First-principles data

cubic Ni7Ge [Fm-3m] (+1.2% (001) biaxial strain) was studied in r²SCAN, where its near-Fermi-level density of states (DOS, window half-width ≈ 0.2 eV) equals 0.880 states/eV per atom, its degree of spin polarisation around EF equals -61.74 %, its largest atomic spin magnetic moment equals 0.854 Bohr magnetons, its energy relative to the unstrained structure equals 2.495 meV per atom and its mean biaxial stress (tension positive) equals 3.019 GPa.
tetragonal Ca4Bi2O [I4/mmm] (sheared by +3% between the [100] and [001] axes) was studied in GGA-PBEsol, where its energy relative to the unstrained structure equals 1.769 meV per atom and its stress in shear equals 0.733 GPa.